According to DFT (r2SCAN), triclinic K₂IF₅ (#2) has a theoretical least direct gap with spin-orbit coupling of 3.56 eV.

At the DFT (r2SCAN) level, cubic HfFeIrAl (#216) shows a theoretical least direct gap with spin-orbit coupling of 0.52 eV.

At the r2SCAN+rVV10 level, KAcNb6Cl18 (R3) shows a theoretical least direct gap with spin-orbit coupling of 1.18 eV.

At the r2SCAN+rVV10 level, tetragonal Tl₂TiCl₅F (#107) shows a theoretical least direct gap with spin-orbit coupling of 2.22 eV.

At the DFT (r2SCAN) level, CsTlPbF6 (P312) shows a theoretical least direct gap with spin-orbit coupling of 3.59 eV.

According to DFT (r2SCAN), Ac2TcO5 (I4/m) has a theoretical least direct gap with spin-orbit coupling of 1.00 eV.

According to DFT (r2SCAN), monoclinic IrSbAs (#14) has a theoretical least direct gap with spin-orbit coupling of 0.98 eV.

According to r2SCAN+rVV10, hexagonal WMo₃Te₆Se₂ (#187) has a theoretical least direct gap with spin-orbit coupling of 0.43 eV.

At the r2SCAN+rVV10 level, CsBiBeTe3 (P21/m) shows a theoretical least direct gap with spin-orbit coupling of 1.06 eV.

At the r2SCAN+rVV10 level, monoclinic Cs₃Sr₂PaTe₆ (#12) shows a theoretical least direct gap with spin-orbit coupling of 1.30 eV.

According to DFT (r2SCAN), monoclinic NaSbP₂S₆ (#4) has a theoretical least direct gap with spin-orbit coupling of 2.42 eV.

According to DFT (r2SCAN), Rb3AcBi2O6 (P-3m1) has a theoretical least direct gap with spin-orbit coupling of 3.47 eV.